## baddeleyite-type HfO2, Y–Cu complex (Y_Hf–Cu_i)
HSE06 results
complex binding energy (Y_Hf^{-} + Cu_i^{3+} -> (Y_Hf-Cu_i)^{2+}, energy cost of separating the pair): 0.90 eV
complex binding energy (Y_Hf^{-} + Cu_i^{2+} -> (Y_Hf-Cu_i)^{+}, energy cost of separating the pair): 0.62 eV
complex binding energy (Y_Hf^{-} + Cu_i^{+} -> (Y_Hf-Cu_i)^{0}, energy cost of separating the pair): 0.34 eV
complex binding energy (Y_Hf^{-} + Cu_i^{-} -> (Y_Hf-Cu_i)^{2-}, energy cost of separating the pair): 0.00 eV